With r²SCAN+rVV10, we obtain for a P6̄c2 BaTiSi₃O₉(112̄0)/I4/m Ba₂CaWO₆(101) junction a work of separation of 1.13 J/m², a shortest distance across of 1.64 Å and an interface dipole of 3.09 eV.
Calculations on Cmcm MgTi₂O₅(110)/P2₁/c TaON(100) with r²SCAN+rVV10 with HSE06 band edges yield a valence offset (film less substrate) of -1.30 eV and a conduction offset (film less substrate) of 0.0696 eV.
With r2SCAN meta-GGA, we obtain for a-SiO₂/a-HfO₂ (oxide layer: 75% Lu + 25% La) (remark: a learned potential made the glass) a threshold shift of -0.294 V and an added thickness of 2.60 Å.
With r²SCAN+rVV10 with HSE06 band edges, we obtain for F-43m GaN(110) on P-3m1 SrMg2N2(0001) a valence offset (film less substrate) of -0.740 eV and a conduction offset (film less substrate) of -0.682 eV.
With r²SCAN+rVV10 with HSE06 band edges, we obtain for a BiOCl/Bi₂Te₂S van der Waals heterostructure (remark: this method failed a lab check: barrier for holes) a hole barrier from the lower sheet into the upper of 2.54 eV.
Calculations on Fm-3m CaTe(100) on 6H SiC(0001)B with r²SCAN+rVV10 yield a shortest distance across of 2.22 Å.
Calculations on an Im3̄m Li(110)/Pnma Sr₃GeO(100) junction with r²SCAN+rVV10 yield a shortest distance across of 1.89 Å and an interface dipole of 1.46 eV.
Calculations on P6₃mc CdS(101̄0)/P4/nmm ThOS(001) with r²SCAN+rVV10 with HSE06 band edges yield a valence offset (film less substrate) of 0.251 eV and a conduction offset (film less substrate) of 0.595 eV.
Calculations on Pnma NiGe(101) on P4/mmm Ca3BN3(110) with r²SCAN+rVV10 (remark: this method failed a lab check: work of separation) yield a work of separation of 1.40 J/m².
With r²SCAN+rVV10, we obtain for a Fm3̄m Al(100)/P2₁/c ZrO₂(110) junction, coincidence cell 2 a shortest distance across of 1.81 Å and an interface dipole of 1.68 eV.
Calculations on a Fm3̄m Al(110)/Fm3̄m Co₂MnSi(110) junction with r²SCAN+rVV10 yield a work of separation of 3.44 J/m², a shortest distance across of 2.38 Å and a contact potential of -0.664 eV.
With r²SCAN+rVV10, we obtain for an Im3̄m Nb(111)/P3̄m1 La₂O₃(0001) junction (remark: this method failed a lab check: work of separation) a work of separation of 1.79 J/m².
With r²SCAN+rVV10 with HSE06 band edges, we obtain for P4/nmm LaOBr(001) on Pm-3m BaSnO3(100), fit 2 a valence offset (film less substrate) of -1.01 eV and a conduction offset (film less substrate) of 1.43 eV.
Calculations on the P4/mmm TiAlN₂(001) [rock salt (100)]/P3̄m1 SrMg₂N₂(101̄1) interface with r²SCAN+rVV10 with HSE06 band edges (remark: this method failed a lab check: a barrier's change between two metals on one substrate) yield an electron barrier of -0.00632 eV and a hole barrier of 2.95 eV.
With r2SCAN meta-GGA, we obtain for Sc₂CdO₄ (Pnma) a formation energy of -3.00 eV per atom.
Calculations on I41/amd ThCl4(001) on Pm-3m BaSnO3(100), fit 2 with r²SCAN+rVV10 with HSE06 band edges yield a valence offset (film less substrate) of -0.422 eV and a conduction offset (film less substrate) of 2.07 eV.